Simulation summary

compound; symmetry; theory; ΔHf [eV/atom]; expt.
orthorhombic La4AsP2S; Imma, No. 74; r2SCAN+rVV10; -2.03; -
tetragonal Ru2TiGa; P4/mmm, No. 123; r²SCAN; -0.66; -
monoclinic BaTcO4Cl; C2/m, No. 12; r²SCAN; -2.14; -
tetragonal Y2NiAl7; I41md, No. 109; r²SCAN; -0.46; -
triclinic Zn(IO3)2·2H2O; P-1, No. 2; r2SCAN+rVV10; -0.84; -
tetragonal LaAu2InGa; P4/nmm, No. 129; r²SCAN; -0.69; -
orthorhombic La3Rh2Pd2Ge4; Immm, No. 71; r²SCAN; -1.02; -
monoclinic Rb2TlCdBr6; P21/c, No. 14; r2SCAN+rVV10; -1.31; -
rhombohedral Ba2Pb(AsO4)2; R-3m, No. 166; r²SCAN; -2.16; -
orthorhombic Sc3AsO7; C2221, No. 20; r²SCAN; -3.08; -
PdGeTe3; C2/m; r2SCAN+rVV10; -0.15; -
monoclinic Ce4Ni6Al23; C2/m, No. 12; r²SCAN; -0.52; -
orthorhombic Na3GaP2; Ibam, No. 72; r²SCAN; -0.54; -
tetragonal La2Cu4SnGe3; P-4m2, No. 115; r²SCAN; -0.54; -
orthorhombic Sc3Pt4In; Pmma, No. 51; r²SCAN; -1.16; -
monoclinic Ba2PH; P21/c, No. 14; r2SCAN+rVV10; -1.05; -
BaSiS3; C2/c; r2SCAN+rVV10; -1.52; -
monoclinic HgFeCl14; C2, No. 5; r2SCAN+rVV10; -0.42; -
monoclinic CsGa3S5; P21/c, No. 14; r2SCAN+rVV10; -1.05; -
monoclinic MgSn2Br6; C2/m, No. 12; r2SCAN+rVV10; -1.11; -
Ta6NiAl2; P-62m; r²SCAN; -0.21; -
orthorhombic Rb2LiAsS4; Fddd, No. 70; r2SCAN+rVV10; -1.00; -
AuCu3-type ThIn3; -; r²SCAN; -0.46; -
Cs2MnI5; P4/mmm; r2SCAN+U+rVV10; -1.18; -
CoSi; C2/m; r²SCAN; -0.39; CoSi (P213): formation enthalpy = -100 kJ/mol (298 K)
CrMnP2; Pmc21; r²SCAN; -0.54; -
monoclinic Hf6CoIr5; P2/m, No. 10; r²SCAN; -0.89; -
triclinic C16H13N3O2; P-1, No. 2; r2SCAN+rVV10; 0.00; -
monoclinic Rb2Zn(SO4)2·6H2O; P21/c, No. 14; r²SCAN; -1.39; -
Y2Ir2Sn; Immm; r²SCAN; -0.89; -
cubic HfCo4Ga; F-43m, No. 216; r²SCAN; -0.20; -
rhombohedral ordered YSe0.5S0.5; R3m, No. 160; r²SCAN; -2.15; -